Computed values

| Crystal | Symmetry | Theory | Result |
|---|---|---|---|
| PrRe<sub>2</sub> | P6<sub>3</sub>/mmc | r²SCAN | average Bader volume per Pr atom 18.0 Å³; average Bader volume per Re atom 20.5 Å³ |
| Ba2Pd6ZnP | R-3m | r²SCAN | average Bader volume per Ba atom 26.5 Å³; average Bader volume per Pd atom 21.3 Å³; average Bader volume per Zn atom 15.3 Å³; average Bader volume per P atom 15.2 Å³ |
| Fe<sub>2</sub>Ir<sub>3</sub>Zn | P4/mmm | r²SCAN | average Bader volume per Fe atom 9.2 Å³; average Bader volume per Ir atom 17.8 Å³; average Bader volume per Zn atom 9.8 Å³ |
| yttrium sesquiselenide (Y<sub>2</sub>Se<sub>3</sub>) | P2<sub>1</sub>/m | r²SCAN+rVV10 | average Bader volume per Y atom 15.4 Å³; average Bader volume per Se atom 37.8 Å³ |
| Ca<sub>2</sub>Bi<sub>10</sub>O<sub>17</sub> | P1 | r²SCAN+rVV10 | average Bader volume per Ca atom 12.0 Å³; average Bader volume per Bi atom 21.3 Å³; average Bader volume per O atom 14.5 Å³ |
| Bi<sub>2</sub>ZnVO<sub>6</sub> | P4mm | r²SCAN+U | average Bader volume per Bi atom 18.9 Å³; average Bader volume per Zn atom 10.1 Å³; average Bader volume per V atom 7.7 Å³; average Bader volume per O atom 13.0 Å³ |
| LaScIn<sub>6</sub> | P4/mmm | r²SCAN | average Bader volume per La atom 23.4 Å³; average Bader volume per Sc atom 13.7 Å³; average Bader volume per In atom 27.0 Å³ |
| elemental silver (Ag) | R-3m | r²SCAN | average Bader volume per Ag atom 17.3 Å³ |
| Na4US5 | I4/m | r²SCAN | average Bader volume per Na atom 9.1 Å³; average Bader volume per U atom 17.8 Å³; average Bader volume per S atom 33.5 Å³ |
| K<sub>2</sub>BaThTe<sub>4</sub> | P2/m | r²SCAN+rVV10 | average Bader volume per K atom 23.2 Å³; average Bader volume per Ba atom 28.8 Å³; average Bader volume per Th atom 24.8 Å³; average Bader volume per Te atom 55.1 Å³ |
| Ca<sub>2</sub>MgRhO<sub>6</sub> | C2/m | r²SCAN | average Bader volume per Ca atom 11.7 Å³; average Bader volume per Mg atom 4.4 Å³; average Bader volume per Rh atom 9.3 Å³; average Bader volume per O atom 12.8 Å³ |
| KInF3 | C2/m | r²SCAN | average Bader volume per K atom 20.1 Å³; average Bader volume per In atom 16.4 Å³; average Bader volume per F atom 16.3 Å³ |
| ordered InAs<sub>0.5</sub>P<sub>0.5</sub> | P-4m2 | r²SCAN+rVV10 | average Bader volume per In atom 22.4 Å³; average Bader volume per As atom 32.2 Å³; average Bader volume per P atom 30.2 Å³ |
| Nd2O2Se | P-3m1 | r²SCAN | average Bader volume per Nd atom 17.8 Å³; average Bader volume per O atom 15.3 Å³; average Bader volume per Se atom 31.8 Å³ |
| ScAl<sub>2</sub>F<sub>9</sub> | P-3m1 | r²SCAN | average Bader volume per Sc atom 8.0 Å³; average Bader volume per Al atom 3.0 Å³; average Bader volume per F atom 14.9 Å³ |
| LaY<sub>2</sub>In<sub>2</sub> | P-1 | r²SCAN | average Bader volume per La atom 27.7 Å³; average Bader volume per Y atom 23.0 Å³; average Bader volume per In atom 38.7 Å³ |
| C<sub>10</sub>H<sub>14</sub>N<sub>2</sub>O<sub>6</sub>S<sub>2</sub> | P2<sub>1</sub>/c | r²SCAN+rVV10 | average Bader volume per C atom 10.7 Å³; average Bader volume per H atom 3.9 Å³; average Bader volume per O atom 17.3 Å³; average Bader volume per N atom 16.4 Å³; average Bader volume per S atom 5.2 Å³ |
| CsGaZrBr6 | P-31c | r²SCAN+rVV10 | average Bader volume per Cs atom 40.1 Å³; average Bader volume per Ga atom 22.7 Å³; average Bader volume per Zr atom 12.8 Å³; average Bader volume per Br atom 41.1 Å³ |
| Y4SbPS2 | P2/m | r²SCAN | average Bader volume per Y atom 15.7 Å³; average Bader volume per Sb atom 37.7 Å³; average Bader volume per P atom 31.5 Å³; average Bader volume per S atom 29.0 Å³ |
| Rh<sub>3</sub>Au<sub>2</sub>Bi<sub>8</sub> | Cmmm | r²SCAN+rVV10 | average Bader volume per Rh atom 19.7 Å³; average Bader volume per Au atom 25.4 Å³; average Bader volume per Bi atom 26.8 Å³ |
| Sr<sub>2</sub>PtIrN<sub>2</sub> | Pmmm | r²SCAN | average Bader volume per Sr atom 17.3 Å³; average Bader volume per Pt atom 25.8 Å³; average Bader volume per Ir atom 26.4 Å³; average Bader volume per N atom 12.6 Å³ |
| Sr<sub>2</sub>Mg(BO<sub>3</sub>)<sub>2</sub> | R-3m | r²SCAN | average Bader volume per Sr atom 15.9 Å³; average Bader volume per Mg atom 4.5 Å³; average Bader volume per B atom 1.5 Å³; average Bader volume per O atom 14.1 Å³ |
| BiCl<sub>2</sub>F | Immm | r²SCAN+rVV10 | average Bader volume per Bi atom 19.5 Å³; average Bader volume per Cl atom 31.8 Å³; average Bader volume per F atom 17.9 Å³ |
| C12H12CuN12 | C2/c | r²SCAN+rVV10 | average Bader volume per Cu atom 12.3 Å³; average Bader volume per C atom 9.1 Å³; average Bader volume per N atom 13.8 Å³; average Bader volume per H atom 5.6 Å³ |
| LaCu4AsP2 | P4/nmm | r²SCAN | average Bader volume per La atom 19.9 Å³; average Bader volume per Cu atom 12.8 Å³; average Bader volume per As atom 19.3 Å³; average Bader volume per P atom 18.6 Å³ |
| Cs<sub>2</sub>BaTa<sub>2</sub>O<sub>7</sub> | I4/mmm | r²SCAN | average Bader volume per Cs atom 31.9 Å³; average Bader volume per Ba atom 20.6 Å³; average Bader volume per Ta atom 9.2 Å³; average Bader volume per O atom 13.7 Å³ |
| Pa<sub>2</sub>U<sub>2</sub>Se<sub>7</sub> | Imm2 | r²SCAN | average Bader volume per Pa atom 20.7 Å³; average Bader volume per U atom 21.8 Å³; average Bader volume per Se atom 27.6 Å³ |
| C21H28Cl6O3 | P1 | r²SCAN+rVV10 | average Bader volume per C atom 8.2 Å³; average Bader volume per H atom 6.0 Å³; average Bader volume per O atom 14.7 Å³; average Bader volume per Cl atom 29.4 Å³ |
| Sc<sub>4</sub>SiN<sub>2</sub>S | P-6m2 | r²SCAN | average Bader volume per Sc atom 9.9 Å³; average Bader volume per Si atom 26.4 Å³; average Bader volume per N atom 15.0 Å³; average Bader volume per S atom 21.7 Å³ |
| Ti2PdAl | P4/mmm | r²SCAN | average Bader volume per Ti atom 11.8 Å³; average Bader volume per Pd atom 24.6 Å³; average Bader volume per Al atom 14.8 Å³ |
| YPdPt4 | F-43m | r²SCAN | average Bader volume per Y atom 13.7 Å³; average Bader volume per Pd atom 18.2 Å³; average Bader volume per Pt atom 18.2 Å³ |
| Ca<sub>2</sub>Ga<sub>5</sub>Ge | Cmcm | r²SCAN | average Bader volume per Ca atom 14.5 Å³; average Bader volume per Ga atom 21.5 Å³; average Bader volume per Ge atom 29.6 Å³ |